Calculated properties

ScRhCoIn (space group F-43m) by rev-vdW-DF2 => density of states within about 0.4 eV of the Fermi level 0.467 states/eV per atom
Mn3Al9Si (space group P63/mmc), Mg substituting for Mn, 1 in 6 by LDA (remark: doubtful: it includes the strain energy of another functional's geometry) => substitution energy 2.2 eV
InGaNAs (space group Pmm2), neutral In vacancy, relative to the pure elements, supercell of 32 atoms by PET-OMAD-S (machine-learned potential) => formation energy 0.0 eV
Ta₂CrSe₆ (space group C2/m), nanosheet, 2 ML by rVV10 => magnetic moment 0.3 μB/atom